Simulation summary

Bi2S2Te (space group R-3m), sheet, 1 layer by rVV10 -> cleavage energy Ecl 0.39 J m-2
rhombohedral MoSSe (space group R3m), isolated sheet, 4-layer by optB88-vdW -> cleavage energy Ecl 0.42 J m-2